Computed values

Cu₄Co, film with its surfaces parallel to the (0001) planes, ≈10-Å-thick layer, film plane {111} in the underlying cubic frame, outermost Cu exchanged for Ru
functional: HSE06
D(E) averaged from about 0.2 eV below to about 0.2 eV above E_F: 0.498 states/eV per atom
spin polarization near the Fermi level: -31.45 %
max. atomic spin moment m_s: 2.018 μB

Al5Se8 (F-43m), (001) surface, 5.2 Å film
functional: PBEsol+D3
D(E) averaged from about 0.2 eV below to about 0.2 eV above E_F: 0.385 states/eV per atom

Ba3RuN3 (P63/m), (0001) surface, 8.2 Å film
functional: r2SCAN+SOC
D(E) averaged from about 0.2 eV below to about 0.2 eV above E_F: 1.107 states/eV per atom

(110)-oriented NiThSi surface (I4₁md), thickness t = 7.1 Å
functional: r²SCAN
D(E) averaged from about 0.2 eV below to about 0.2 eV above E_F: 0.860 states/eV per atom

(100)-oriented Pd₁₃Si₂ surface (P1̄), thickness t = 9.7 Å
functional: r2SCAN+SOC
D(E) averaged from about 0.2 eV below to about 0.2 eV above E_F: 0.794 states/eV per atom

Al₃Ni₂Ru (P4/mmm)
functional: BLYP
D(E) averaged from about 0.2 eV below to about 0.2 eV above E_F: 0.352 states/eV per atom

(311)-oriented Ag₃Pt surface (Pm3̄m), thickness t = 3.6 Å
functional: optB88-vdW
remark: doubtful
D(E) averaged from about 0.2 eV below to about 0.2 eV above E_F: 0.356 states/eV per atom

(100)-oriented MnGe₂ surface (I4/mcm), thickness t = 11.7 Å
functional: r2SCAN+rVV10
D(E) averaged from about 0.2 eV below to about 0.2 eV above E_F: 0.481 states/eV per atom
spin polarization near the Fermi level: -17.19 %
max. atomic spin moment m_s: 3.614 μB